Computed values

- aluminum-doped HfO2 in the polar Pca2_1 phase, Al on 6.25% of cation sites with compensating V_O on 1.56% of O sites, (111) film at -1% biaxial strain, one quasi-random Hf30Al2O63 cell, uniform polarization reversal with the polar and spacer layers swapping roles: DFT-r2SCAN (remark: not checked against measurements) energy of the reversed state relative to the start, with the dopants left in place 15.3 meV per formula unit, spontaneous polarization (half the charge switched along c) 41.7 μC/cm²
- Y,Ta-codoped polar orthorhombic HfO2 (Pca2₁) with 3.12% Y and 3.12% Ta on the cation sites, stress-free, one quasi-random Hf30YTaO64 cell, uniform polarization reversal with the polar and spacer layers swapping roles: DFT-r2SCAN (remark: not checked against measurements) energy of the reversed state relative to the start, with the dopants left in place 0.3 meV per formula unit, spontaneous polarization (half the charge switched along c) 51.7 μC/cm²
- polar orthorhombic (Pca21) Hf0.5Zr0.5O2 with Ga on 3.12% of the cation sites and F on 1.56% of the anion sites, stress-free, one quasi-random Zr16Hf15GaO63F cell, uniform polarization reversal with the polar and spacer layers swapping roles: DFT-PBEsol (remark: not checked against measurements) energy of the reversed state relative to the start, with the dopants left in place 15.3 meV per formula unit, spontaneous polarization (half the charge switched along c) 51.5 μC/cm²
- polar orthorhombic (Pca21) Hf0.5Zr0.5O2 with Ti on 6.25% of the cation sites, stress-free, one quasi-random Hf15Zr15Ti2O64 cell, uniform polarization reversal with the polar and spacer layers swapping roles: DFT (LDA) (remark: not checked against measurements) energy of the reversed state relative to the start, with the dopants left in place -0.1 meV per formula unit, spontaneous polarization (half the charge switched along c) 57.2 μC/cm²
- iron-doped ZrO2 in the polar Pca2_1 phase, Fe on 18.8% of cation sites with compensating V_O on 4.69% of O sites, stress-free, one quasi-random Zr26Fe6O61 cell, uniform polarization reversal through the tetragonal structure: DFT-PBEsol (remark: not checked against measurements; includes an atom's hop to another site; an electronic state is unsure) energy of the reversed state relative to the start, with the dopants left in place -22.6 meV per formula unit, spontaneous polarization (half the charge switched along c) 36.5 μC/cm²
- polar orthorhombic (Pca21) ZrO2 with Ti on 3.12% of the cation sites, stress-free, one quasi-random Zr31TiO64 cell, uniform polarization reversal with the polar and spacer layers swapping roles: DFT-PBEsol (remark: not checked against measurements) energy of the reversed state relative to the start, with the dopants left in place 0.0 meV per formula unit, spontaneous polarization (half the charge switched along c) 54.1 μC/cm²
- ferroelectric orthorhombic (Pca2_1) ZrO2 with 4.69% uncompensated oxygen vacancies (per O site), stress-free, Zr32O61 cell, uniform polarization reversal with the polar and spacer layers swapping roles: r2SCAN+rVV10 (remark: not checked against measurements; an electronic state is unsure; a structure wasn't relaxed in its final electronic state) energy of the reversed state relative to the start, with the dopants left in place 23.2 meV per formula unit
- polar orthorhombic (Pca21) Hf0.5Zr0.5O2 with Ce on 6.25% of the cation sites, (111) film at -1% biaxial strain, one quasi-random Hf15Zr15Ce2O64 cell, uniform polarization reversal with the polar and spacer layers swapping roles: DFT-PBEsol (remark: not checked against measurements) energy of the reversed state relative to the start, with the dopants left in place -0.6 meV per formula unit, spontaneous polarization (half the charge switched along c) 53.0 μC/cm²
- polar orthorhombic (Pca21) HfO2 with La on 12.5% of the cation sites and F on 6.25% of the anion sites, stress-free, one quasi-random Hf28La4O60F4 cell, uniform polarization reversal with the polar and spacer layers swapping roles: r2SCAN+rVV10 (remark: not checked against measurements) energy of the reversed state relative to the start, with the dopants left in place 70.8 meV per formula unit, spontaneous polarization (half the charge switched along c) 44.5 μC/cm²
- Sc,Ta-codoped polar orthorhombic ZrO2 (Pca2₁) with 3.12% Sc and 3.12% Ta on the cation sites, stress-free, one quasi-random Zr30ScTaO64 cell, uniform polarization reversal with the polar and spacer layers swapping roles: r2SCAN+rVV10 (remark: not checked against measurements) energy of the reversed state relative to the start, with the dopants left in place -0.3 meV per formula unit, spontaneous polarization (half the charge switched along c) 53.6 μC/cm²
- Sn-doped polar orthorhombic (Pca2_1) HfO2 with Sn on 3.12% of the cation sites and uncompensated vacancies on 3.12% of the O sites, stress-free, one quasi-random Hf31SnO62 cell, uniform polarization reversal with the polar and spacer layers swapping roles: DFT (LDA) (remark: not checked against measurements) energy of the reversed state relative to the start, with the dopants left in place 26.5 meV per formula unit, spontaneous polarization (half the charge switched along c) 53.1 μC/cm²
- magnesium-doped Hf0.5Zr0.5O2 in the polar Pca2_1 phase, Mg on 3.12% of cation sites with compensating V_O on 1.56% of O sites, (111) film at +2% biaxial strain, one quasi-random Zr16Hf15MgO63 cell, uniform polarization reversal with the polar and spacer layers swapping roles: r2SCAN+rVV10 (remark: not checked against measurements) energy of the reversed state relative to the start, with the dopants left in place 12.0 meV per formula unit, spontaneous polarization (half the charge switched along c) 45.2 μC/cm², spontaneous polarization (normal to the film) 25.7 μC/cm²
- magnesium-doped HfO2 in the polar Pca2_1 phase, Mg on 3.12% of cation sites with compensating V_O on 1.56% of O sites, (111) film at +2% biaxial strain, one quasi-random Hf31MgO63 cell, uniform polarization reversal with the polar and spacer layers swapping roles: DFT (LDA) (remark: not checked against measurements) energy of the reversed state relative to the start, with the dopants left in place 14.0 meV per formula unit, spontaneous polarization (half the charge switched along c) 49.0 μC/cm²
- yttrium-doped Hf0.5Zr0.5O2 in the polar Pca2_1 phase, Y on 6.25% of cation sites with compensating V_O on 1.56% of O sites, (001) film at +2% biaxial strain, one quasi-random Hf15Zr15Y2O63 cell, uniform polarization reversal with the polar and spacer layers swapping roles: DFT-PBEsol (remark: not checked against measurements) energy of the reversed state relative to the start, with the dopants left in place 9.3 meV per formula unit, spontaneous polarization (half the charge switched along c) 41.9 μC/cm²
- calcium-doped Hf0.5Zr0.5O2 in the polar Pca2_1 phase, Ca on 3.12% of cation sites with compensating V_O on 1.56% of O sites, (001) film at +2% biaxial strain, one quasi-random Zr16Hf15CaO63 cell, uniform polarization reversal through the tetragonal structure: DFT-r2SCAN (remark: not checked against measurements; the tetragonal structure is no minimum here, so the path may pass by others) energy of the reversed state relative to the start, with the dopants left in place 12.4 meV per formula unit, spontaneous polarization (half the charge switched along c) 39.4 μC/cm²
- Ga,Ta-codoped polar orthorhombic Hf0.5Zr0.5O2 (Pca2₁) with 12.5% Ga and 12.5% Ta on the cation sites, stress-free, one quasi-random Hf12Zr12Ga4Ta4O64 cell, uniform polarization reversal with oxygen crossing the cation planes, through Pbcm: DFT-r2SCAN (remark: not checked against measurements) energy of the reversed state relative to the start, with the dopants left in place -2.4 meV per formula unit, spontaneous polarization (half the charge switched along c) 92.7 μC/cm²